r²SCAN+rVV10 gives α-diarsenic tritelluride (space group C2/m) a calculated largest spacing between adjacent energy levels near the Fermi level of 0.581 eV and a calculated gap between the highest occupied and lowest unoccupied levels of 0.581 eV. In experiments on As2Te3 (C2/m), the band gap is 1.0 eV (298 K). r²SCAN+SOC gives I substituting for Te (site 3 of 5) in TlGe3SbTe5 (space group Cm) (1 in 15) (remark: doubtful: it includes the strain energy of another functional's geometry) a substitutional energy of 0.3 eV. r2SCAN gives intermetallic InSn (space group I4₁/amd) a length of lattice vector a of 5.032 angstrom, a unit-cell edge length c of 8.459 angstrom, a density ρ of 7.244 g cm⁻³, a mean nearest-neighbour distance of 3.286 angstrom and a separation of the closest pair of atoms of 3.286 angstrom. PBEsol predicts that Li substituting for Ga (4-fold site) in Sr2Pt4Ga3Bi (space group C222) (1 in 9) has a length of lattice vector a of 6.049 angstrom, a lattice parameter b of 6.332 angstrom, a unit-cell edge length c of 10.77 angstrom, an avg. dopant–NN distance (4 neighbors) of 2.881 angstrom and a relative change in mean atomic volume of -0.628 %. r²SCAN+D3(BJ)-ATM gives the (11-20) surface of corundum-type V2O3 (space group R-3c) (7.2 Å film) (remark: doubtful: the result may owe much to the strain of another method's geometry) a workfunction of 4.2 eV. In experiments on V2O3 (R-3c), the work function is 4.9 eV (photoemission spectroscopy). DD-r²SCANH predicts that an aluminum-on-vanadium substitution in strontium orthovanadate (Sr₃V₂O₈) (space group R3̄m) (dopant: Al, 12.5%) has a total magnetization of the cell of 2 μB. r2SCAN predicts that the (100) facet of rutile germanium(IV) oxide (d_slab = 4.4 Å) has an E_surf of 1.2 J/m2. PBEsol predicts that Pb₆Se₅Te (space group C2/m) has a calculated minimum vertical band gap of 0.235 eV. PBEsol predicts that the (100) facet of intermetallic VIr₅ (space group Cmmm) (d_slab = 7.6 Å) has a workfunction of 5.3 eV. PBEsol predicts that a neutral tungsten vacancy in intermetallic NbWMo₆ (space group P4/mmm) (32-atom cell, chemical potentials of the pure elements) has an energy of formation of 3.7 eV. optB88-vdW predicts that a silver-on-ruthenium substitution in intermetallic Mo₂RuAl₅ (space group P4/mmm) (1 in every 4 substituted) (remark: doubtful: it includes the strain energy of another functional's geometry) has a substitutional energy of 0.3 eV. SG4 predicts that Pd substituting for Sn in chalcopyrite ZnSnP2 (space group I-42d) (1 in 8) (remark: doubtful) has a substitutional energy of 1.2 eV. HSE06 gives intermetallic Au₃Cu₂ (space group I4/mmm) a DOS within ~0.2 eV of EF of 0.230 states/eV per atom. LDA gives the (100) facet of intermetallic LaCuGa₃ (space group I4mm) (d_slab = 6.4 Å) a workfunction of 4.1 eV. r2SCAN predicts that an yttrium-on-molybdenum substitution in molybdenum monophosphide (MoP) (space group P3m1) (1 in every 18 substituted) has a substitutional energy of 0.4 eV. r²SCAN+SOC gives an aluminum substitutional in bcc columbium (1 in every 32 substituted) a DOS within ~0.4 eV of EF of 1.282 states/eV per atom.